[r²SCAN] BNZr₂ in Cmcm, #63: unit cell dimension a = 3.370 angstrom, cell length b = 19.08 angstrom, cell parameter along the c axis = 3.207 angstrom, mass density = 6.679 g/cm3, mean NN distance = 2.121 angstrom, minimum atomic pair distance r_min = 1.821 angstrom